MoO2Cl2 adsorbed on a full inhibitor layer of 1,2,4-triazole (bound by triazole + NH2* → C2H2N3* + NH3; 3.4 per nm²), less one molecule per cell, on amorphous Si3N4 with 4.3 NH2 and 4.3 NH per nm² (1.16 nm² cell) was studied in r²SCAN+rVV10 (remark: not checked against measurements; one patch of a glass that a learned potential made; the slab has a lower form), where its molecular adsorption energy (negative if bound) equals -1.45 eV. Within r²SCAN+rVV10, HfI4 adsorbed on a full inhibitor layer of ethanol (bound by EtOH → C2H5O* + ½ H2; 4.7 per nm²) on clean Cu(111) (1.48 nm² surface unit cell) (remark: not checked against measurements) is found to have a molecular adsorption energy (negative if bound) of -0.46 eV.